[DFT (PBEsol)] ordered Mg0.5Hg0.5S (P-4m2), (001) biaxial strain, ε_∥ = +2%, ε_⊥ = 0: m_e* = 0.13 m_e
[PET-MAD-S 1.6 (machine-learned potential)] In3W (Fm-3m): average volume per atom = 20.7 Å^3/atom
[DFT (PBE)] NbRuAl2 (I-4m2): calculated VBM–CBM gap = 0.00 eV
[DFT (PBE)] RhO2 (P42/mnm), at a pressure of 1.5 GPa: average volume per atom = 10.5 Å^3/atom
[HSE06@PBE] RbYS2 (R-3m), (0001)-plane biaxial strain: -3%: calculated minimum direct band gap = 3.786 eV
[r²SCAN+SOC] zinc-blende GaP: calculated minimum direct band gap = 2.310 eV [expt.: smallest direct gap 2.78 eV (zincblende, 300 K, at zone centre)]
[DFT (PBE)] rock-salt SnTe (Fm-3m), on the lattice of PbTe (remark: doubtful: the gap is so narrow that the bands may be crossed or inverted): calculated minimum direct band gap = 0.090 eV [expt.: unstrained SnTe (Fm-3m): band gap 0.18 eV]
[hybrid DFT (HSE06)] RuP2 (Pnnm), on the lattice of RuAs2: calculated minimum direct band gap = 1.570 eV
[DFT (PBEsol)] HfSiC2 (P-4m2), -2% [100] uniaxial strain: E(ε) − E(0) = 4.467 meV per atom, uniaxial stress σ (positive in tension) = -5.667 GPa
[PET-OMAD-S (machine-learned potential)] NaLaO2 (R-3m): Voigt–Reuss–Hill shear modulus = 71.37 GPa, Young's modulus (Voigt–Reuss–Hill average) = 189.8 GPa, elastic stiffness coefficient c11 = 322.1 GPa, elastic stiffness coefficient c12 = 132.4 GPa, elastic stiffness coefficient c13 = 128.2 GPa, elastic stiffness coefficient c33 = 258.0 GPa
[DFT (PBEsol)] ordered Mg0.5Zn0.5O (R3m): m_e* = 0.24 m_e
[mBJ] CsAu (Pm-3m), at a pressure of 1.5 GPa: calculated minimum direct band gap = 0.995 eV